Calculated properties

With HSE, we obtain for a substitutional Rh impurity at the Ir site in tetragonal InIr4Se8 in I-4m2 (1 in 8) a substitutional energy of -0.72 eV.

Calculations on neutral Cr on the Nb site in cubic CrNb in Pm-3m (32-atom cell) with r2SCAN+rVV10 yield a density of states within about 0.4 eV of the Fermi energy of 0.977 states/eV per atom.